GW (G0W0 from PBE) gives antifluorite lithium telluride (at 1.5 GPa) a calculated smallest direct gap of 4.756 eV.